First-principles data

We ran r2SCAN ΔSCF on r2SCAN+rVV10 geometries on a C atom (in C16H41HfN4, which has no bond to the surface; bonded to 3 H and C; one of 8 alike) of reacted Hf(NEt2)4 (turned into C16H41HfN4 (with H from the slab, with no bond to the surface)) on Ru(0001) with 1 ML of H in fcc sites (adsorbed at an areal density of 0.63/nm²) (remark: its lab check passed, but had no case like this; other products may be lower; the hole is probably overscreened in this small cell) and found that its core-level C 1s binding energy (from the Fermi level, calibrated to one measured line) is 285.23 eV.

We ran r2SCAN ΔSCF on r2SCAN+rVV10 geometries on a C atom (in C2H5O; bonded to 2 H, O and C) of reacted EtOH (split into C2H5O (on Ta) and H (on Ta)) on bare θ-TaN(0001), ending in Ta (coverage 1.12 per nm²) (remark: its lab check passed, but had no case like this; the surface is metastable, as it has a lower form; other products may be lower) and found that its core-level C 1s binding energy (from the Fermi level, calibrated to one measured line) is 286.50 eV.

When a C atom (in C8H24N4Ta; bonded to 3 H and N; one of 8 alike) of the adsorbed product of the step O-H* + Ta(NMe2)5 → O-Ta(NMe2)4* + HNMe2 on hydroxylated anatase TiO2(001), with 4.7 terminal OH per nm² (coverage 0.78 per nm²) is calculated with HSE06 ΔSCF on r2SCAN+rVV10 geometries (remark: its lab check passed, but had no case like this; the real surface's full reconstruction is left out; the product may have lower forms), the core-level C 1s binding energy (from the vacuum level of the adsorbate-free surface, calibrated to one measured line) is 291.28 eV.

When a C atom (in CH5GaN; bonded to 3 H and Ga) of the adsorbed product of the step O-GaMe2* + NH3 → O-GaMe(NH2)* + CH4 (earlier: GaMe3 binds at O-H and loses Me as CH4) on (101)-oriented α-cristobalite SiO2 with a single-silanol surface concentration of 4.9 × 10¹⁴ cm⁻² (adsorbed at an areal density of 0.61/nm²) is calculated with r2SCAN ΔSCF on r2SCAN+rVV10 geometries (remark: its lab check passed, but had no case like this; the product may have lower forms), the core-level C 1s binding energy (from the vacuum level of the adsorbate-free surface, calibrated to one measured line) is 289.99 eV.

When a C atom (bonded to 3 H and N; one of 2 alike) of intact adsorbed SiMe3(NMe2) on bare zinc-blende ZnS(110) (adsorbed at an areal density of 0.82/nm²) is calculated with r2SCAN ΔSCF on r2SCAN+rVV10 geometries (remark: its lab check passed, but had no case like this), the core-level C 1s binding energy (from the vacuum level of the adsorbate-free surface, calibrated to one measured line) is 290.94 eV.

When a C atom (bonded to H, 2 C and Mg; one of 3 alike) of intact adsorbed MgCp2 on bare Co(0001) (coverage 1.19 per nm²) is calculated with PBEsol ΔSCF on r2SCAN+rVV10 geometries (remark: its lab check passed, but had no case like this; partly dissociated, with a bond stretched by over 18%; at best metastable, as a reacted form is lower), the core-level C 1s binding energy (from the Fermi level, calibrated to one measured line) is 284.38 eV.

We ran HSE06 ΔSCF on r2SCAN+rVV10 geometries on a C atom (in C6H15O3Si; bonded to 3 H and C; one of 3 alike) of reacted Si(OEt)4 (split into C6H15O3Si (on Hf and O) and C2H5O (on Hf)) on fluorinated m-HfO2(001) with 7.6 bridging F/nm² (adsorbed at an areal density of 0.95/nm²) (remark: its lab check passed, but had no case like this; one of several forms of this termination; the surface is metastable, as it has a lower form; other products may be lower) and found that its core-level C 1s binding energy (from the vacuum level of the adsorbate-free surface, calibrated to one measured line) is 290.82 eV.

When a C atom (in C8H21N2Si; bonded to 3 C and N; C-C 1.52 to 1.53 Å, C-N 1.53 Å) of reacted SiH2(NHtBu)2 (split into C8H21N2Si (on Si) and H (on Si)) on bare Si(100), with buckled dimers (p(2×2)) (coverage 0.42 per nm²) is calculated with r2SCAN ΔSCF on r2SCAN+rVV10 geometries (remark: its lab check passed, but had no case like this; other products may be lower), the core-level C 1s binding energy (from the vacuum level of the adsorbate-free surface, calibrated to one measured line) is 291.60 eV.

When a C atom (in CH3; bonded to 3 H, and to Ga of the surface; one of 2 alike) of reacted GaMe3 (split into CH3Ga (on Ga and N) and 2 × CH3 (on Ga)) on bare, unpassivated (10-10) GaN (adsorbed at an areal density of 1.01/nm²) is calculated with HSE06 ΔSCF on r2SCAN+rVV10 geometries (remark: its lab check passed, but had no case like this; other products may be lower), the core-level C 1s binding energy (from the vacuum level of the adsorbate-free surface, calibrated to one measured line) is 288.36 eV.

We ran PBEsol ΔSCF on r2SCAN+rVV10 geometries on a C atom (in a molecule with no bond to the surface; bonded to 2 H and 2 C) of intact adsorbed EtCOOH on β-Si3N4(0001) with 6.0 NH2 and 6.0 NH per nm² (coverage 0.67 per nm²) (remark: its lab check passed, but had no case like this) and found that its core-level C 1s binding energy (from the vacuum level of the adsorbate-free surface, calibrated to one measured line) is 289.56 eV.

When a C atom (bonded to 3 H and N; one of 8 alike) of intact adsorbed Zr(NMe2)4 on clean Ge(100)-p(2×2) with buckled dimers (adsorbed at an areal density of 0.78/nm²) is calculated with HSE06 ΔSCF on r2SCAN+rVV10 geometries (remark: its lab check passed, but had no case like this), the core-level C 1s binding energy (from the vacuum level of the adsorbate-free surface, calibrated to one measured line) is 290.48 eV.

When a C atom (bonded to 3 H and C; one of 6 alike) of intact adsorbed Mo(NtBu)2(NMe2)2 on amorphous Al2O3 with 7.2 OH per nm² (coverage 0.45 per nm²) is calculated with PBEsol ΔSCF on r2SCAN+rVV10 geometries (remark: its lab check passed, but had no case like this; one small patch, and a learned potential made the glass; the surface is metastable, as it has a lower form; at best metastable, as a reacted form is lower; a bond of the surface opens), the core-level C 1s binding energy (from the vacuum level of the adsorbate-free surface, calibrated to one measured line) is 290.21 eV.